Simulation summary

According to r2SCAN on HSE06 geometries, a Ti dopant on a Hf site adjacent to interstitial H in ferroelectric orthorhombic HfO2 (charge -3, spin 1, about C1 symmetry, nucleus: Ti with 7 O at 2.18 to 2.41 Å, part of the defect and with the most spin) (remark: transition-metal guests' couplings missed their lab check; much of the isotropic part may be the PAW potential's error; the electron may be partly the host's own; the orbital term is left out, and may be large; in a test radical the isotropic part was over 25% off the all-electron value) has an isotropic HFCC of titanium-47 of 19.4 MHz.

According to PBEsol on HSE06 geometries, a Mo dopant on a Ti site in rutile TiO2 (charge +1, spin 1/2, about Cs symmetry, nucleus: Ti with 6 O at 1.93 to 2.01 Å, 3.61 Å from the atom with the most spin, mean of 2 alike) (remark: hardly checked against measurements for such a metal; its structure isn't quite that of the measured centre) has an isotropic HFCC of titanium-47 of -4.00 MHz and a dipolar hyperfine constant T for ⁴⁷Ti (A∥ = a_iso + 2T) of -0.55 MHz.